Calculated properties

compound	symmetry	method	remark	result
orthorhombic GaCaAs	Pnma	r²SCAN	has imaginary modes	minimum phonon frequency (negative if imaginary) -41 cm^-1
monoclinic SnTeS₄	P2/m	r2SCAN+rVV10	has imaginary modes	minimum phonon frequency (negative if imaginary) -75 cm^-1; phonon cutoff frequency 342 cm^-1; highest LO phonon frequency at Γ 339 cm^-1
orthorhombic ScCuSrSeS₂	Cmcm	r²SCAN	has imaginary modes	minimum phonon frequency (negative if imaginary) -31 cm^-1; phonon cutoff frequency 327 cm^-1; highest LO phonon frequency at Γ 327 cm^-1
rhombohedral Nb₃SiP₆O₂₄	R3	r²SCAN	has imaginary modes	minimum phonon frequency (negative if imaginary) -267 cm^-1